Computed values

At the transition-state theory on optB88-vdW//r2SCAN+rVV10 level, the reaction C4H11O3Si* + H2O → Si(nBu)(OH)3 + OH* at a full inhibitor layer of butyltrihydroxysilane (bound by Si(nBu)(OH)3 + OH* → SiC4H11O3* + H2O; 4.2 per nm²) on a-HfO2 with a surface OH coverage of 6.7 per nm² (1.19 nm² periodic slab, gas held at 10 Pa) (remark: r2SCAN+rVV10 missed its lab check on layers' densities and losses; a higher saddle may lie on the way; a lower path may exist; one patch of a glass that a learned potential made; the reference surface relaxed to a lower form) shows an Arrhenius activation energy at 250 °C, relative to the adsorbed state of 0.95 eV, a log10 of the rate constant from the adsorbed state in s⁻¹ at 250 °C of 3.2, a common logarithm of the rate coefficient for the reverse process (per second) at 250 °C of 9.3 and a log10 of the reaction probability per surface collision at 250 °C of -7.7. At the transition-state theory on r2SCAN+rVV10 level, H2O adsorbed on a full inhibitor layer of thiophene (bound by thiophene → C4H3S* + ½ H2; 4.7 per nm²) on clean (111) surface of copper (1.48 nm² supercell) (remark: this method missed its lab check on layers' densities and losses; includes a rearrangement of the surface; the reference surface relaxed to a lower form) shows a log10 of the molecular desorption rate constant in s⁻¹ at 150 °C of 12.9. At the transition-state theory on optB88-vdW//r2SCAN+rVV10 level, the reaction [C6H6N]* + Mo(MeCp)(CO)2(NO) → [C6H6N]Mo(MeCp)(CO)(NO)* + CO (Mo(MeCp)(CO)2(NO) = dicarbonyl(methylcyclopentadienyl)(nitrosyl)molybdenum) at a full inhibitor layer of aniline (bound by aniline → C6H6N* + ½ H2; 4.5 per nm²) on clean TiN(100) surface (1.78 nm² periodic slab, gas held at 10 Pa) (remark: not checked against measurements; from a constrained structure, not a true saddle; its electronic state is in doubt; with estimated vibrations) shows a log10 of the rate constant from the adsorbed state in s⁻¹ at 250 °C of -30.0. According to transition-state theory on ωB97M-V//r2SCAN+rVV10, the reaction MoOCl4 → MoOCl4(Cl)* (in which the surface's Si-Cl bond parts, with what it took from the surface in brackets) on (101) surface of α-cristobalite SiO2 with an areal chlorine density of 4.9 nm⁻² (1.63 nm² periodic slab, gas held at 10 Pa) (remark: r2SCAN+rVV10 missed its lab check on sticking probabilities; the product can fall back, so it assumes a further step that takes 1 s) has a log10(r_net / s⁻¹) per site at 150 °C, competing reactions neglected of -17.8, a log10(r_net / s⁻¹) per site at 250 °C, competing reactions neglected of -17.0, a log10(r_net / s⁻¹) per site at 350 °C, competing reactions neglected of -16.5 and a log10(r_net / s⁻¹) per site at 450 °C, competing reactions neglected of -16.1. At the transition-state theory on rev-vdW-DF2//r2SCAN+rVV10 level, HfCl4 adsorbed on a full inhibitor layer of (tert-butyl)(dimethylamino)dimethylsilane (bound by SiMe2(tBu)(NMe2) → SiC8H20N* + ½ H2; 2.0 per nm²), less one molecule per cell, on clean (110) surface of tungsten (1.48 nm² periodic slab, gas held at 10 Pa) (remark: not checked against measurements; with estimated vibrations) shows a log10 of the equilibrium fractional coverage by the intact molecule at 250 °C, ignoring reactions of 0.0. According to transition-state theory on r2SCAN+rVV10, tetrakis(dimethylamido)hafnium adsorbed on Ru(0001), with a full layer of H in fcc hollows (1.01 nm² cell, gas at 10 Pa) (remark: not checked against measurements; another reaction may be faster) has a log10 of the equilibrium fractional coverage by the intact molecule at 250 °C, ignoring reactions of -5.8. According to transition-state theory on rev-vdW-DF2//r2SCAN+rVV10, MoCl5 adsorbed on a full inhibitor layer of butanal (bound by butanal → C4H7O* + ½ H2; 6.1 per nm²), less one molecule per cell, on bare Co(0001) (1.47 nm² cell) (remark: not checked against measurements; it binds more strongly between the inhibitors; the adsorbed precursor is ionized, so this holds only at about one per cell; the inhibitors move aside, over an unknown barrier; the reference layer relaxed to a lower form; with estimated vibrations) has an activation energy for molecular desorption from the Arrhenius equation at 400 °C of 0.93 eV, a log10 of the molecular desorption rate constant in s⁻¹ at 250 °C of 7.9, a log10 of the molecular desorption rate constant in s⁻¹ at 400 °C of 9.9 and a log10 of the molecular desorption rate constant in s⁻¹ at 550 °C of 11.1.